Simulation summary

initially bare Ge(100), with buckled dimers (p(2×2)), after adsorbing 6.3 S per nm², reaction S(g) → S(surface), 1.28 nm² cell; rev-vdW-DF2//r2SCAN+rVV10 (remark: r2SCAN+rVV10 missed its lab check on metals; a rebuilt layer, which a real surface needn't reach); average reaction energy from zero to this coverage -4.17 eV
F-covered (23.0 per nm²) rearranged C54-TiSi₂(001), starting from the bare surface, reaction F(g) → F(surface), lateral cell area of 1.57 nm²; RPBE//r2SCAN+rVV10 (remark: not checked against measurements; a rebuilt layer, which a real surface needn't reach; r2SCAN+rVV10's magnetism here may be an artefact); average reaction energy from zero to this coverage -4.69 eV
initially bare Si0.5Ge0.5(100), with buckled dimers (p(2×2)), after adsorbing 3.3 H per nm², reaction H(g) → H(surface), 1.23 nm² cell; RPBE//r2SCAN+rVV10 (remark: r2SCAN+rVV10 missed its lab check on metals; one random arrangement of the alloy); average reaction energy from zero to this coverage -2.86 eV
clean p(2×2)-reconstructed Si(100) surface with asymmetric (buckled) dimers after uptake of 10.2 N atoms/nm², reaction 1/2 N2(g) → N(surface), lateral cell area of 1.18 nm²; RPBE//r2SCAN+rVV10 (remark: r2SCAN+rVV10 missed its lab check on metals; a rebuilt layer, which a real surface needn't reach); average reaction energy from zero to this coverage -0.97 eV; mean energy of reaction for raising the coverage from 6.8 per nm² to this value -1.24 eV
bare Nb(110) following fluorine adsorption, 19.6 × 10¹⁴ cm⁻² F added, reaction 1/2 F2(g) → F(surface), lateral cell area of 0.92 nm²; RPBE//r2SCAN+rVV10 (remark: r2SCAN+rVV10 missed its lab check; a rebuilt layer, which a real surface needn't reach); average reaction energy from zero to this coverage -4.00 eV; mean energy of reaction for raising the coverage from 13.0 per nm² to this value -3.28 eV
initially bare GaN(10-10), after replacing 3.0 N per nm² by 3 Br each, reaction N(surface) + 3 HBr(g) → 3 Br(surface) + NH3(g), 0.99 nm² cell; RPBE//r2SCAN+rVV10 (remark: not checked against measurements; a rebuilt layer, which a real surface needn't reach); average reaction energy from zero to this coverage -2.71 eV; mean energy of reaction for raising the coverage from 2.0 per nm² to this value -1.79 eV
bare Ru(10-10) following nitrogen adsorption, 2.2 × 10¹⁴ cm⁻² N added, reaction NH3(g) → N(surface) + 3/2 H2(g), lateral cell area of 0.92 nm²; rev-vdW-DF2//r2SCAN+rVV10 (remark: r2SCAN+rVV10 missed its lab check; r2SCAN+rVV10's magnetism here may be an artefact); average reaction energy from zero to this coverage 0.07 eV
bare W(110) following iodine adsorption, 1.2 × 10¹⁴ cm⁻² I added, reaction HI(g) → I(surface) + 1/2 H2(g), lateral cell area of 0.85 nm²; rev-vdW-DF2//r2SCAN+rVV10 (remark: r2SCAN+rVV10 missed its lab check); average reaction energy from zero to this coverage -2.48 eV
initially clean, unterminated 4H-SiC(11-20) after adsorbing 3.7 nm⁻² of Cl, reaction HCl(g) → Cl(surface) + 1/2 H2(g), lateral cell area of 1.07 nm²; HSE06//r2SCAN+rVV10 (remark: r2SCAN+rVV10 missed its lab check on metals); average reaction energy from zero to this coverage -1.13 eV
bare GaAs(110) following hydrogen adsorption, 5.9 × 10¹⁴ cm⁻² H added, reaction 1/2 H2(g) → H(surface), lateral cell area of 1.35 nm²; HSE06//r2SCAN+rVV10 (remark: r2SCAN+rVV10 missed its lab check on metals); average reaction energy from zero to this coverage -0.12 eV; mean energy of reaction for raising the coverage from 4.4 per nm² to this value -0.10 eV
bare Ag(111) following oxygen adsorption, 1.2 × 10¹⁴ cm⁻² O added, reaction H2O(g) → O(surface) + H2(g), lateral cell area of 0.86 nm²; r2SCAN+rVV10 (remark: this method missed its lab check); average reaction energy from zero to this coverage 1.82 eV
initially bare ZrN(100), after adsorbing 9.5 Cl per nm², reaction HCl(g) → Cl(surface) + 1/2 H2(g), 0.84 nm² cell; rev-vdW-DF2//r2SCAN+rVV10 (remark: not checked against measurements); average reaction energy from zero to this coverage -1.76 eV
initially bare rutile TiO2(110), after replacing 5.2 O per nm² by 2 Br each, reaction O(surface) + Br2(g) → 2 Br(surface) + 1/2 O2(g), 1.15 nm² cell; r2SCAN+rVV10 (remark: not checked against measurements; a rebuilt layer, which a real surface needn't reach; sensitive to the slab's thickness); average reaction energy from zero to this coverage 0.88 eV
rearranged m-ZrO₂(001) slab with HF adsorbed on the bare surface at an areal density of 16.8 nm⁻², reaction HF(g) → HF(surface, split or whole), lateral cell area of 1.07 nm²; rev-vdW-DF2//r2SCAN+rVV10 (remark: not checked against measurements; a rebuilt layer, which a real surface needn't reach); average reaction energy from zero to this coverage -1.34 eV; mean energy of reaction for raising the coverage from 11.2 per nm² to this value -0.95 eV
Ir(111) + 0.25 ML O (fcc hollow, 2×2) + 7.9 F/nm², reaction F(g) → F(surface), lateral cell area of 1.02 nm²; r2SCAN+rVV10 (remark: this method missed its lab check; a rebuilt layer, which a real surface needn't reach); average reaction energy from zero to this coverage -3.29 eV
initially bare hexagonal La2O3(0001), after replacing 5.8 O per nm² by 2 Br each, reaction O(surface) + Br2(g) → 2 Br(surface) + 1/2 O2(g), 1.20 nm² cell; r2SCAN+rVV10 (remark: not checked against measurements; a rebuilt layer, which a real surface needn't reach); average reaction energy from zero to this coverage -1.60 eV